Computed values

When LiMg$_{10}$O$_{10}$HF$_2$(0001) surface (#166) (against: CdTe) is calculated with band alignment (HSE06, as a correction to r2SCAN+rVV10), the HSE06 CBO vs. CdTe at the lowest-energy facet is 1.37 eV, the VBO for holes coming from CdTe (HSE06, most stable face) is 3.47 eV and the lowest carrier injection barrier from CdTe calculated with the HSE06 hybrid functional is 1.37 eV.
We ran band alignment (HSE06, as a correction to r2SCAN+rVV10) on TiBiLiO$_4$(100) surface (#13) (against: CdTe) and found that its HSE06 CBO vs. CdTe at the lowest-energy facet is 2.49 eV, its VBO for holes coming from CdTe (HSE06, most stable face) is -0.49 eV and its lowest carrier injection barrier from CdTe calculated with the HSE06 hybrid functional is -0.49 eV.